DFT results

N6NbTi5 (P-3m1, no. 164) / r²SCAN / energy of formation -1.8 eV/atom
Br8HfZr3 (R3m, no. 160) / rVV10 / bulk modulus 37 GPa
Be2SeTe (I-42d, no. 122) / r²SCAN (remark: doubtful) / mean electron mass 0.34 m_e
Ta2Ti3Ge (R-3m) / GGA-PBEsol / elastic constant C33 295.1 GPa / elastic constant C44 80.79 GPa / Drude plasma energy (mean over directions) 2.987 eV / Drude plasma energy (in the basal plane) 2.998 eV / Drude plasma energy (along c) 2.963 eV / resistivity times mean free path, ρλ (mean over directions) 13.97 10⁻¹⁶ Ω m²